## Ir₃CoCr₄C₂ (#8)
DFT (PBEsol) results
calculated Eg: 0.00 eV

## SrAuBi (P-6m2), (11-20) surface, 11.9 Å film
HLE17 results
calculated Eg: 0.00 eV

## SnIn (#59)
DFT (PBEsol) results
remark: doubtful: the k-mesh, or the interpolation on it, may be too coarse
a-axis length: 3.482 Å
b: 4.454 Å
lattice parameter c: 6.713 Å

## aluminum oxide chloride (#29)
rMS-RPBEl results
calculated minimum direct band gap: 4.913 eV